## gaseous AsCl2⁺, singlet, cation of: arsenic dichloride
ωB97X-D3(BJ) results
Hirshfeld charge on the As atom: 0.72 e
Hirshfeld charge on each Cl atom: 0.14 e

## gaseous AsH2(OEt)⁻, doublet, anion of: ethoxyarsine
ωB97X-D3(BJ) results
remark: the ion is at best metastable
Hirshfeld charge on the As atom: -0.27 e
Hirshfeld charge on each lone H on the central As: -0.07 e
Hirshfeld charge on the ethoxo ligand: -0.60 e
Hirshfeld spin population on the As atom: 0.72
Hirshfeld spin population on each lone H on the central As: 0.03
Hirshfeld spin population on the ethoxo ligand: 0.23

## gaseous AsMe2(iPr)⁺, doublet, cation of: isopropyldimethylarsine
ωB97X-D3(BJ) results
Hirshfeld charge on the As atom: 0.51 e
Hirshfeld charge on each methyl ligand: 0.14 e
Hirshfeld charge on the isopropyl ligand: 0.22 e
Hirshfeld spin population on the As atom: 0.71
Hirshfeld spin population on each methyl ligand: 0.09
Hirshfeld spin population on the isopropyl ligand: 0.11

## gaseous AsI3⁻, doublet, anion of: arsenic triiodide
ωB97X-D3(BJ) results
Hirshfeld charge on the As atom: 0.04 e
least positive Hirshfeld charge on one I atom: -0.42 e
most positive Hirshfeld charge on one I atom: -0.19 e
Hirshfeld spin population on the As atom: 0.67
lowest Hirshfeld spin population on one I atom: 0.08
highest Hirshfeld spin population on one I atom: 0.13

## gaseous AsCl2(NEtMe)⁺, doublet, cation of: dichloro(ethylmethylamino)arsine
ωB97X-D3(BJ) results
remark: the ion is at best metastable
Hirshfeld charge on the As atom: 0.47 e
Hirshfeld charge on each Cl atom: -0.02 e
Hirshfeld charge on the ethylmethylamido ligand: 0.58 e
Hirshfeld spin population on the As atom: 0.01
Hirshfeld spin population on each Cl atom: 0.03
Hirshfeld spin population on the ethylmethylamido ligand: 0.95

## gaseous AsH2(SH)⁺, doublet, cation of: (sulfanyl)arsine
ωB97X-D3(BJ) results
Hirshfeld charge on the As atom: 0.48 e
Hirshfeld charge on each lone H on the central As: 0.09 e
Hirshfeld charge on the sulfanyl ligand: 0.35 e
Hirshfeld spin population on the As atom: 0.51
Hirshfeld spin population on each lone H on the central As: 0.04
Hirshfeld spin population on the sulfanyl ligand: 0.39

## gaseous AsF⁻, doublet, anion of: arsenic monofluoride
ωB97X-D3(BJ) results
Hirshfeld charge on the As atom: -0.67 e
Hirshfeld charge on the F atom: -0.34 e
Hirshfeld spin population on the As atom: 0.94
Hirshfeld spin population on the F atom: 0.06

## gaseous As(OEt)2⁺, singlet, cation of: diethoxoarsenic
ωB97X-D3(BJ) results
Hirshfeld charge on the As atom: 0.74 e
least positive Hirshfeld charge on one ethoxo ligand: 0.12 e
most positive Hirshfeld charge on one ethoxo ligand: 0.14 e

## gaseous As(NMe2)⁺, doublet, cation of: (dimethylamido)arsenic
ωB97X-D3(BJ) results
Hirshfeld charge on the As atom: 0.62 e
Hirshfeld charge on the dimethylamido ligand: 0.38 e
Hirshfeld spin population on the As atom: 0.96
Hirshfeld spin population on the dimethylamido ligand: 0.04

## gaseous AsH2(vinyl)⁺, doublet, cation of: vinylarsine
ωB97X-D3(BJ) results
Hirshfeld charge on the As atom: 0.54 e
Hirshfeld charge on each lone H on the central As: 0.09 e
Hirshfeld charge on the vinyl ligand: 0.28 e
Hirshfeld spin population on the As atom: 0.65
Hirshfeld spin population on each lone H on the central As: 0.04
Hirshfeld spin population on the vinyl ligand: 0.26

## gaseous AsCl2, name: arsenic dichloride
ωB97X-D3(BJ) results
Hirshfeld charge on the As atom: 0.25 e
Hirshfeld charge on each Cl atom: -0.13 e
Hirshfeld spin population on the As atom: 0.80
Hirshfeld spin population on each Cl atom: 0.10

## gaseous AsH(NMe2)⁻, singlet, anion of: (dimethylamido)hydridoarsenic
ωB97X-D3(BJ) results
Hirshfeld charge on the As atom: -0.47 e
Hirshfeld charge on the lone H on the central As: -0.11 e
Hirshfeld charge on the dimethylamido ligand: -0.43 e

## gaseous AsH2I⁻, doublet, anion of: iodoarsine
ωB97X-D3(BJ) results
Hirshfeld charge on the As atom: -0.21 e
Hirshfeld charge on each H atom: -0.06 e
Hirshfeld charge on the I atom: -0.68 e
Hirshfeld spin population on the As atom: 0.70
Hirshfeld spin population on each H atom: 0.02
Hirshfeld spin population on the I atom: 0.26

## gaseous AsH2Me, name: methylarsine
ωB97X-D3(BJ) results
Hirshfeld charge on the As atom: 0.09 e
Hirshfeld charge on each lone H on the central As: -0.02 e
Hirshfeld charge on the methyl ligand: -0.05 e

## gaseous AsH(tBu), name: (tert-butyl)hydridoarsenic
ωB97X-D3(BJ) results
Hirshfeld charge on the As atom: 0.07 e
Hirshfeld charge on the lone H on the central As: -0.03 e
Hirshfeld charge on the tert-butyl ligand: -0.04 e
Hirshfeld spin population on the As atom: 0.89
Hirshfeld spin population on the lone H on the central As: 0.03
Hirshfeld spin population on the tert-butyl ligand: 0.09

## gaseous AsCl2Br⁻, doublet, anion of: bromodichloroarsine
ωB97X-D3(BJ) results
Hirshfeld charge on the As atom: 0.14 e
least positive Hirshfeld charge on one Cl atom: -0.43 e
most positive Hirshfeld charge on one Cl atom: -0.21 e
Hirshfeld charge on the Br atom: -0.50 e
Hirshfeld spin population on the As atom: 0.80
lowest Hirshfeld spin population on one Cl atom: 0.06

## gaseous AsI2, name: arsenic diiodide
ωB97X-D3(BJ) results
Hirshfeld charge on the As atom: 0.13 e
Hirshfeld charge on each I atom: -0.07 e
Hirshfeld spin population on the As atom: 0.76
Hirshfeld spin population on each I atom: 0.12